Computed values

When BAl3Sb2As2 (space group No. 38) is calculated with PET-OMAD-S (machine-learned potential), the volume per atom is 23.1 Å3/atom.
When L10 PdAu is calculated with r²SCAN, the volume per atom is 16.2 Å3/atom.